Simulation summary

Task: estimate the LDA result for WGeSiS6 [No. 3].
Answer: hole conductivity effective mass (directional harmonic mean) 0.646 m_0

Q: What does GLLB-SC give for ordered Ga0.5Al0.5N [No. 156] (biaxially strained by -3% in the (0001) plane)?
A: The hole conductivity effective mass (directional harmonic mean) is 0.712 m_0.

Task: estimate the PBE result for YGa4N5 [No. 166] (remark: doubtful).
Answer: hole conductivity effective mass (directional harmonic mean) 0.973 m_0

Q: What does PBE+D3(BJ) give for Al2SeS [Cm]?
A: The hole conductivity effective mass (directional harmonic mean) is 0.509 m_0.

Task: estimate the PBEsol result for HfSiC2 [P63mc] (+0.8% biaxial strain in the (0001) plane).
Answer: hole conductivity effective mass (directional harmonic mean) 0.431 m_0, strain energy per atom 1.364 meV per atom and average in-plane stress (tensile positive) 2.111 GPa

Q: What does rSCAN give for Pb6SnTe7 [No. 148] (remark: doubtful)?
A: The hole conductivity effective mass (directional harmonic mean) is 0.094 m_0.

Task: estimate the PBE result for ordered ZnS0.5Te0.5 [No. 156].
Answer: hole conductivity effective mass (directional harmonic mean) 0.225 m_0

Q: What does PBE give for RbCaBr2I [No. 51] (+2.4% strain applied along the [001] axis) (remark: doubtful)?
A: The hole conductivity effective mass (directional harmonic mean) is 1.024 m_0.

Q: What does GLLB-SC give for K3Sb [P63/mmc] (remark: doubtful)?
A: The hole conductivity effective mass (directional harmonic mean) is 2.094 m_0.

Task: estimate the vdW-DF2 result for In2GaAlN4 [Cm].
Answer: hole conductivity effective mass (directional harmonic mean) 0.300 m_0

Q: What does PBE give for a free-standing 2D crystal of In3GaTe2Se2?
A: The hole conductivity effective mass (directional harmonic mean) is 0.241 m_0.

Task: estimate the SCAN result for GaB2N2P [No. 156] (keeping the AlB2N2P lattice).
Answer: hole conductivity effective mass (directional harmonic mean) 0.368 m_0